Calculated properties

* complex stacking fault on (1 1 1) with displacement vector 1/6[1 1 -2] in L12 Al3Li: r²SCAN + Landauer transport (remark: this method missed its lab check on pure metals' clean boundaries) area-specific resistance 0.335 fΩ m², average reflection probability R 23.2 %, area-normalized Landauer conductance 0.6908 ×10¹⁵ S/m²
* wurtzite-type AlN with zinc substituted on 16.7% and silicon on 16.7% of the cation sites, (0001) film, -1% biaxial strain, one Al32Zn8Si8N48 SQS: r2SCAN meta-GGA (remark: not checked against measurements) piezoelectrically stiffened longitudinal sound velocity along the c axis 10.50 km/s